Computed values

Na₂Mg(SO₄)₂ [P-3], (01-12)-oriented surface by r2SCAN => surface formation energy 0.37 J/m^2
LiSrSb [Pnma], (013)-oriented surface by r2SCAN => surface formation energy 0.68 J/m^2
WIr2 [Pnma], (010) surface by r2SCAN => surface formation energy 3.06 J/m^2
LiNb₆Cl₁₉ [Pmma], (101)-oriented surface by r2SCAN+rVV10 (remark: may be polar) => surface formation energy 0.17 J/m^2